ωB97M-V/SMD//B3LYP-D4 gives the first transition state in the aqueous cleavage of the Si-O bond of SiH3-OH by F⁻ (3 further explicit waters, etchant at 1 mol/L, associative path; at this point: Si-F forms) a Si-O Wiberg bond order (bond to the leaving group) of 0.74, an intrinsic atomic orbital charge on the central Si of 1.04 e, an intrinsic atomic orbital charge on the leaving O of -0.93 e and a Si-F Wiberg bond order (forming bond) of 0.18.